| compound | symmetry | case | functional | remark | isotropic hyperfine parameter a(⁶⁹Ga) [MHz] | dipolar hyperfine coupling T(⁶⁹Ga) (A∥ = A_iso + 2T) [MHz] |
|---|---|---|---|---|---|---|
| zinc-blende GaAs | F-43m | Mn on Ga's site, charge 0, spin 2, about C3v symmetry, nucleus: Ga with 4 As at 2.44 to 2.46 Å, 4.01 Å from the atom with the most spin, mean of 3 alike | DD-PBE0 on HSE06 geometries | the isotropic part lacks core polarization | 21.3 | 0.71 |
| wurtzite GaN | P63mc | Ca on Ga's site next to Sn on Ga's site, charge +1, spin 1/2, about C1 symmetry, nucleus: Ga with 4 N at 1.92 to 1.96 Å, 1.96 Å from the atom with the most spin | DD-PBE0 on HSE06 geometries | the isotropic part lacks core polarization | -91.5 | 1.75 |
| beta-Ga2O3 | C2/m | Sn on Ga's site next to a vacancy of Ga, charge -1, spin 1/2, on the Ga site with 4 O at a mean 1.84 Å and the Ga site with 4 O at a mean 1.84 Å, about Cs symmetry, nucleus: Ga with 4 O at 1.83 to 1.86 Å, 3.27 Å from the atom with the most spin, mean of 2 alike | r²SCAN on HSE06 geometries | this charge is never the stable one; the isotropic part lacks core polarization; in a test radical the isotropic part was over 25% off the all-electron value | -4.22 | 0.40 |